Calculations on adsorbed N₂O on Si(110):H with every surface Si site bearing one H (molecularly adsorbed at 0.80 per nm²) with r²SCAN+rVV10 (remark: not checked against measurements; at best metastable, as a reacted form is lower in r2SCAN+rVV10) yield an adsorption energy E_ads (negative = exothermic) of -0.15 eV.

Calculations on HfCl₄/m-HfO₂(001) (clean surface) (molecularly adsorbed at 0.95 per nm²) with RPA@PBEsol//r²SCAN+rVV10 (remark: not checked against measurements; partly dissociated, with a bond stretched by over 18%; the surface is metastable, as it has a lower form; a bond of the surface opens) yield an adsorption energy E_ads (negative = exothermic) of -4.22 eV.

With ωB97M-V//r²SCAN+rVV10, we obtain for aniline adsorbed on α-cristobalite SiO2(101) with 2.4 OSiMe3 and 2.4 OH per nm² (molecularly adsorbed at 0.61 per nm²) (remark: not checked against measurements; distant slab atoms move, so it may depend on the cell's size; one of several forms of this termination) an adsorption energy E_ads (negative = exothermic) of -0.90 eV.

Calculations on CH3 adsorbed on amorphous Al2O3 with 7.2 OH per nm² (coverage 0.90 per nm², intact) with r²SCAN+rVV10 (remark: not checked against measurements; one small patch, and a learned potential made the glass; the surface is metastable, as it has a lower form) yield an adsorption energy E_ads (negative = exothermic) of -0.35 eV.

With r²SCAN+rVV10//rev-vdW-DF2, we obtain for C2H2 adsorbed on Ru(10-11) (remark: the same calculation in rev-vdW-DF2 missed its lab check) an E_ads (negative if bound) of -3.71 eV and a formation energy with CH₄(g) and H₂(g) as reference states of 1.20 eV.

With rev-vdW-DF2, we obtain for CH3OH adsorbed on Mo(110) precovered with 2.7 CH2CHCH2 per nm² (1.12 nm² cell) (remark: this method missed its lab check on clean surfaces) an E_ads (negative if bound) of -0.64 eV and an E_ads − E_ads(clean surface), positive if weaker of 0.20 eV.